Calculated properties

a cubic aluminum phosphide (110)/cubic ruthenium monosilicide (110) stack was studied in r2SCAN+rVV10, where its ideal work of separation equals 2.10 J/m², its minimum distance across the interface d_min equals 2.16 Å and its interface dipole potential equals -0.534 eV. Within r2SCAN+rVV10 with HSE06 band edges, the rhombohedral alumina(01-12)/orthorhombic dicalcium silicide (001) heterojunction is found to have a VBO (film − the substrate) of -5.11 eV and a CBO (film − the substrate) of 2.41 eV. Within r2SCAN with HSE06 band edges, the silver/indium phosphide (110) interface (remark: this method failed a lab check: a barrier's change between two contacts on one III–V crystal; this method failed a lab check: a barrier's change between two nitrides or other such compounds on Si or Ge) is found to have a Schottky barrier to the conduction band of 0.510 eV and a Schottky barrier to the valence band of 0.826 eV. Experiment gives Ag on InP a Schottky barrier for electrons of 0.52 eV (300 K, n-type) and a Schottky barrier for holes of 0.86 eV ((100) face, 300 K, p-type, chemically etched surface, C-V). a fcc copper(100)/monoclinic lanthanum disilicate (001) stack was studied in r2SCAN+rVV10 (remark: this method failed a lab check: work of separation), where its ideal work of separation equals 0.913 J/m².